Formula & Space group & Case & Method & Result \\
\hline
SnBr2Cl4 & P1 & no spin & r2SCAN+rVV10 & density 3.11 g/cm³; cohesive energy 2.48 eV/atom \\
cubic MgOsZnH6 & No. 216 & - & the Bethe-Salpeter equation (on r2SCAN's bands) & binding energy of the lowest singlet exciton by the Bethe-Salpeter equation 0.387 eV; height of the lowest singlet exciton above the lowest triplet 123.9 meV \\
Sc3Ti2N5 & I4/mmm & - & DFT-r2SCAN & phonon-limited resistivity at 300 K along the best direction 40.42 μΩ cm; ratio of the highest to the lowest resistivity by direction 3.21; phonon-limited resistivity at 77 K by Ziman's formula in r2SCAN 7.07 μΩ cm; rise of the phonon-limited resistivity with temperature at 300 K in r2SCAN 0.398 % per K; Drude lifetime of the electrons at 300 K in r2SCAN 6.0 fs; plasma energy in r2SCAN 3.93 eV \\
CdSnF6 & R-3 & - & DFT-r2SCAN & electronic permittivity by r2SCAN 2.20 \\
tetragonal ThNiSi & No. 109 & - & r2SCAN+rVV10 & energy of formation -0.83 eV/atom \\
tetragonal LiMgAs & No. 129 & - & DFT-r2SCAN & volume 20.4 Å³/atom \\
AuInO2 & I-42d & - & DFT-PBEsol & energy of formation -0.54 eV/atom \\
rhombohedral PbBi2S4 & No. 166 & - & PBEsol, of the electrons alone, at long wavelengths & refractive index 3.821; birefringence 0.733 \\
CaMg3In4 & P4/mmm & - & DFT-PBEsol & net moment 0.00 μB/atom \\
YbCuSb & P63/mmc & - & DFT-r2SCAN & energy of formation -0.78 eV/atom \\
triclinic K2SnH2S3 & No. 1 & - & r2SCAN+rVV10 & energy of formation -0.77 eV/atom \\
LaBN2 & Cmc21 & - & DFT-r2SCAN & computed least direct gap 2.50 eV \\
hexagonal V2ZnC & No. 194 & - & DFT-r2SCAN & energy of formation -0.43 eV/atom \\
SrBiO2Cl & Cmcm & - & DFT-HSE06 & net moment 0.00 μB/atom \\
monoclinic KSrGeF7 & No. 5 & - & DFT-r2SCAN & energy of formation -3.29 eV/atom \\
trigonal YMgCBr & No. 164 & - & HSE06+D3 & computed least direct gap 2.83 eV; density 4.50 g/cm³; energy above competing phases 32 meV/atom \\
monoclinic AuGeAs & No. 9 & - & optB86b-vdW & energy above competing phases -65 meV/atom \\
KOCN & R3m & - & B3LYP & computed band gap 6.00 eV \\
rhombohedral Li8SrAg & No. 166 & - & DFT-r2SCAN & net moment 0.00 μB/atom \\
tetragonal KBC4N4 & No. 88 & - & r2SCAN+rVV10 & static permittivity 3.9 \\
Cs3AgGe4 & P-4m2 & - & DFT-r2SCAN & volume 38.2 Å³/atom \\
orthorhombic CaPdAl & No. 63 & - & DFT-r2SCAN & resistivity at 300 K of a square wire 8 nm wide in r2SCAN 16.3 μΩ cm \\
tetragonal CaIn2Te & No. 139 & - & DFT-PBEsol & density 5.95 g/cm³; states at Fermi level 0.37 per eV per atom \\
rhombohedral CsSiI3 & No. 160 & - & DFT-HSE06 & computed band gap 0.67 eV \\